Q: What does r2SCAN+rVV10 give for TaWCo4 (P6_3mc)?
A: The ΔEf is 0.05 eV/atom.

Q: What does DFT-HSE06 give for Si2S3 (R-3) (remark: doubtful: it includes the strain energy of another functional's geometry)?
A: The ΔEf is -0.20 eV/atom.

Q: What does DFT-HSE06 give for ordered Ba0.5Ca0.5O (Pnma)?
A: The ΔEf is -2.72 eV/atom.

Task: estimate the DFT-PBEsol result for CaSn2S4 (Ama2).
Answer: ΔEf -0.90 eV/atom

Q: What does PET-OMat-S (machine-learned potential) give for HfZr5Fe8In2 (C2/m)?
A: The ΔEf is -0.15 eV/atom.

Q: What does PET-OMAD-S (machine-learned potential) give for Hf2ZnIn (P4/mmm)?
A: The ΔEf is -0.22 eV/atom.

Q: What does PET-MAD-S 1.6 (machine-learned potential) give for MgCd4S3Se2 (R3m)?
A: The ΔEf is -0.96 eV/atom.

Task: estimate the vdW-DF-C09 result for K4AuCuAsP (Cm).
Answer: ΔEf -0.46 eV/atom

Task: estimate the DFT-HSE06 result for Ir6Zn5Ge (Cmmm) (remark: doubtful: it includes the strain energy of another functional's geometry).
Answer: ΔEf -0.33 eV/atom

Task: estimate the vdW-DF-C09 result for Ta3W4Mo2 (P-3m1).
Answer: ΔEf -0.09 eV/atom

Task: estimate the rev-vdW-DF2 result for NbIr3 (P63/mmc) (remark: doubtful: it includes the strain energy of another functional's geometry).
Answer: ΔEf -0.61 eV/atom

Task: estimate the MACE-MPA-0 (machine-learned potential) result for Ba2Zn2Al (C2/m).
Answer: ΔEf -0.18 eV/atom